Calculations on TiZn4 (R-3m) with r²SCAN yield a volumetric mass density of 7.00 g/cm^3, a ΔE vs. competing phases of 116 meV/atom, an atomization energy per atom of 2.18 eV atom⁻¹ and a Fermi-level density of states of 0.46 per eV per atom.
With r²SCAN, we obtain for MgSi2C2 (R-3m) (temperature: 300) a r2SCAN Boltzmann-transport lattice thermal conductivity κl along the best-conducting direction at 300 K of 61.94 W/m-K, a r2SCAN-BTE orientationally averaged lattice thermal conductivity at 300 K in the isotopically pure limit of 60.87 W/m-K, a proportion of heat-carrying phonon scattering due to four-phonon interactions in an r2SCAN BTE calculation at 300 K of 8.0 %, a mean free path above which phonons carry half of the heat at 300 K (Boltzmann transport, r²SCAN) of 45.9 nm, a r2SCAN phonon thermal conductivity in the a direction at 300 K from Boltzmann transport theory of 61.94 W/m-K and a b-axis lattice thermal conductivity at 300 K from the Boltzmann transport equation with r2SCAN of 61.94 W/m-K.
Calculations on TeS4O14 (P2_1/c) with r2SCAN+rVV10 yield a net magnetic moment μ of 0.00 μB/atom.
Calculations on a (100)-oriented surface of Li2NiSi (P4_2/mmc) (no spin) with r²SCAN yield a surface energy per unit area of 0.84 J m-2.
Calculations on Bi2TeSe2 (P-3m1) (carriers: holes) with PBEsol, with HSE06's band energies yield a percentage of hole resistivity due to acoustic phonon scattering (rounded to the nearest 5%) of 5 % and a density of states effective mass m*d of holes from HSE06 bands of 2.28 m0.
Calculations on Lu2Be2CoAlO8 (P2_1/c) (temperature: 300) with r²SCAN yield a r2SCAN Boltzmann-transport lattice thermal conductivity κl along the best-conducting direction at 300 K of 14.69 W/m-K, a r2SCAN-BTE orientationally averaged lattice thermal conductivity at 300 K in the isotopically pure limit of 13.09 W/m-K, a proportion of heat-carrying phonon scattering due to four-phonon interactions in an r2SCAN BTE calculation at 300 K of 2.7 %, a mean free path above which phonons carry half of the heat at 300 K (Boltzmann transport, r²SCAN) of 99.9 nm, a r2SCAN phonon thermal conductivity in the a direction at 300 K from Boltzmann transport theory of 14.53 W/m-K and a b-axis lattice thermal conductivity at 300 K from the Boltzmann transport equation with r2SCAN of 14.69 W/m-K.
Calculations on Li16BeCl18 (C222) with r²SCAN yield an E_f of -2.03 eV atom⁻¹.
With G0W0@r2SCAN (with r2SCAN's spin-orbit coupling added), we obtain for Ca2OBr2 (P2_1/c) a calculated smallest direct gap from G0W0 with spin-orbit coupling of 6.33 eV and a calculated Eg,dir − Eg (G0W0+SOC) of 0.02 eV.
With r²SCAN, we obtain for CsCd2AlTe4 (P3_121) a net magnetic moment μ of 0.00 μB/atom.
Calculations on BeP2 (P21) (carriers: electrons) with PBEsol, with HSE06's band energies yield a μn from full matrix elements, maximum over axes of 950 cm2/V·s, an n-type weighted mobility μn(md*/m0)^(3/2) of 450 cm2/V·s, an electron transport lifetime τtr of 160 fs, an absolute value of the Seebeck coefficient S at n = 10¹⁸ cm⁻³ (n-type, same model) of 410 uV/K, an acoustic phonon contribution to electron resistivity (to the nearest 5%) of 15 % and a DOS effective mass m*d of electrons with HSE06 band energies of 0.87 m0.
With r²SCAN, we obtain for PbTeO3 (lead tellurite) (P2_1/c) a shear modulus of 11 GPa and a Young's modulus of 27 GPa.
Calculations on eta-Ti3Cu3O with r²SCAN yield a net magnetic moment μ of 0.20 μB/atom.
With r²SCAN, we obtain for InTaO3 (Fd-3m) a K0 of 140 GPa.
With Boltzmann equation in PET-MAD, on a structure that the potential relaxed and DFT didn't, we obtain for MgZn2O3 (P3m1) (temperature: 300) a relative weight of the Wigner coherence term in κ_lat at 300 K (BTE with an ML interatomic potential) of 0.91 %, a four-phonon scattering fraction for heat-carrying phonons at 300 K (BTE, MLIP) of 7.3 %, a phonon mean free path at 50% cumulative lattice thermal conductivity at 300 K (BTE, machine-learning potential) of 70.0 nm, an a-axis lattice thermal conductivity at 300 K (BTE, machine-learned potential) of 41.06 W/m-K, a MLIP-based phonon thermal conductivity in the b direction at 300 K from Boltzmann transport theory of 41.06 W/m-K and a lattice contribution to the c-axis thermal conductivity at 300 K from Boltzmann transport theory with a machine learning potential (MLP) of 29.07 W/m-K.
With r2SCAN+rVV10, we obtain for Zn2AuInSn2Te8 (P222) a r2SCAN Boltzmann-transport lattice thermal conductivity κl along the best-conducting direction at 300 K of 1.18 W/m-K.
Calculations on CsAgSe (P4/nmm) with r2SCAN+rVV10, harmonic yield an ω_min at cell-doubling q-points (r2SCAN, negative if imaginary) of 18 cm⁻¹, a maximum Γ-point phonon frequency ω_max (r²SCAN, no non-analytic term correction) of 137 cm⁻¹, a lowest Γ-point optical phonon frequency (r2SCAN, negative if imaginary) of 30 cm⁻¹, a first moment of the normalized r2SCAN phonon density of states of 80 cm⁻¹, a ZPVE (r²SCAN) of 14.8 meV/atom and a r2SCAN ratio of the top to the bottom of the first phonon gap (1 if gapless) of 1.13.